DFT results

According to MACE-MPA-0 (machine-learned potential), the Au-Cu-Sn compound AuCuSn₂ (Pnnm) has a volume of 21.7 Å³ per atom.

According to PET-MAD-S 1.6 (machine-learned potential), PbSiGe2 (R3m) has a volume of 26.5 Å³ per atom.